Computed values

1. PtNbSi in Pnma, (001) surface, 11.0 Å thick film: HSE12 average DOS within approximately ±0.2 eV of the Fermi level 0.459 states/eV per atom
2. AgZrHfMg, slab cut parallel to the (110) plane, thickness ≈ 9 Å, Zn substituted for the outermost Ag: LDA average DOS within approximately ±0.2 eV of the Fermi level 0.844 states/eV per atom
3. FeVTa2 in Fm-3m, (110) surface, 6.5 Å thick film: HSE06 average DOS within approximately ±0.2 eV of the Fermi level 0.555 states/eV per atom
4. CoNbP in Pnma, (010) surface, 5.4 Å thick film: mBEEF average DOS within approximately ±0.2 eV of the Fermi level 0.898 states/eV per atom
5. Ni2Si in Fm-3m, (111) surface, 6.1 Å thick film: LDA average DOS within approximately ±0.2 eV of the Fermi level 0.317 states/eV per atom
6. ZrNiAuAl in P-3m1, (10-10) surface, 11.0 Å film: HSE06 average DOS within approximately ±0.2 eV of the Fermi level 0.441 states/eV per atom
7. ZnNi2Y in Pmma, (001) surface, 6.5 Å thick film: r2SCAN average DOS within approximately ±0.2 eV of the Fermi level 0.592 states/eV per atom
8. AuPt in Cmmm, (100) surface, 8.3 Å thick film: HSEsol (remark: doubtful) average DOS within approximately ±0.2 eV of the Fermi level 0.520 states/eV per atom
9. Ba2LuWO6 in Fm-3m, (110) surface, 8.8 Å film: r2SCAN average DOS within approximately ±0.2 eV of the Fermi level 0.389 states/eV per atom
10. AlCr4, slab cut parallel to the (110) plane, film thickness ~9 Å, {310}-oriented with respect to the parent cubic axes: HISS average DOS within approximately ±0.2 eV of the Fermi level 0.266 states/eV per atom
11. V5Se2S2 in C2/m, (001) surface, 12.9 Å thick film: PBEsol average DOS within approximately ±0.2 eV of the Fermi level 0.923 states/eV per atom
12. Al2CuSe4 in I-42m, (101) surface, 9.5 Å thick film: r2SCAN+SOC average DOS within approximately ±0.2 eV of the Fermi level 0.745 states/eV per atom
13. YPt3P in I4mm, (100) surface, 5.9 Å film: MS1 average DOS within approximately ±0.2 eV of the Fermi level 0.556 states/eV per atom
14. Sn2Pd4La in I4/mcm, (101) surface, 8.8 Å thick film: r2SCAN average DOS within approximately ±0.2 eV of the Fermi level 0.523 states/eV per atom
15. W5Ta in C2/m, (100) surface, 19.0 Å thick film: BEEF-vdW average DOS within approximately ±0.2 eV of the Fermi level 0.570 states/eV per atom
16. LaPdNiGe2 in P4/nmm, (100) surface, 6.3 Å film: SOGGA average DOS within approximately ±0.2 eV of the Fermi level 0.762 states/eV per atom
17. Cu5YLa4 in P4/mmm, (110) surface, 5.0 Å thick film: HSE06 average DOS within approximately ±0.2 eV of the Fermi level 0.884 states/eV per atom
18. IrWO4 in Cmmm, (010) surface, 10.0 Å thick film: PBEsol average DOS within approximately ±0.2 eV of the Fermi level 0.430 states/eV per atom
19. Au2In2Bi in Cmc21: PBEsol+D3(BJ) average DOS within approximately ±0.2 eV of the Fermi level 0.315 states/eV per atom
20. ZnPdYb, slab cut parallel to the (001) plane, thickness ≈ 8 Å, Ce substituted for the outermost Yb: PBEsol (remark: doubtful) average DOS within approximately ±0.2 eV of the Fermi level 2.522 states/eV per atom
21. Sn5In in Cmmm, (010) surface, 14.4 Å thick film: LDA (remark: doubtful) average DOS within approximately ±0.2 eV of the Fermi level 0.462 states/eV per atom
22. NiCo2Fe in P4mm, (110) surface, 5.2 Å thick film: PBEsol average DOS within approximately ±0.2 eV of the Fermi level 1.129 states/eV per atom, spin polarisation in the vicinity of the Fermi level -72.60 %, maximum atom-resolved spin moment 2.919 μ_B
23. In4Ag2PdLa in R-3m: AM05 average DOS within approximately ±0.2 eV of the Fermi level 0.433 states/eV per atom
24. WNb3 in R-3m, (0001) surface, 4.6 Å thick film: r2SCAN average DOS within approximately ±0.2 eV of the Fermi level 1.052 states/eV per atom
25. Sn2Ca, slab cut parallel to the (10-10) plane, thickness ≈ 12 Å, Pb substituted for the outermost Sn: LDA average DOS within approximately ±0.2 eV of the Fermi level 0.398 states/eV per atom
26. Cu2Ag7 in C2/m, (100) surface, 8.6 Å thick film: HSE12s average DOS within approximately ±0.2 eV of the Fermi level 0.242 states/eV per atom
27. NbTiZr2N4 in P4mm, (110) surface, 6.7 Å thick film: HSE06 (remark: doubtful) average DOS within approximately ±0.2 eV of the Fermi level 0.311 states/eV per atom
28. Sc2AsSb in P4/mmm, (110) surface, 8.4 Å thick film: rMS-RPBEl average DOS within approximately ±0.2 eV of the Fermi level 0.132 states/eV per atom
29. SrCuBi in R3m: SOGGA average DOS within approximately ±0.2 eV of the Fermi level 0.185 states/eV per atom
30. Sn2GeSi in P-3m1: r2SCAN+SOC average DOS within approximately ±0.2 eV of the Fermi level 0.198 states/eV per atom
31. Co2ZnSn4 in R-3m, (10-11) surface, 7.2 Å film: r2SCAN+rVV10 average DOS within approximately ±0.2 eV of the Fermi level 0.664 states/eV per atom
32. Au2MnMg in Fm-3m: r2SCAN average DOS within approximately ±0.2 eV of the Fermi level 0.357 states/eV per atom, average Fermi velocity 10.32 10⁵ m/s, spin polarisation in the vicinity of the Fermi level -26.23 %, maximum atom-resolved spin moment 4.308 μ_B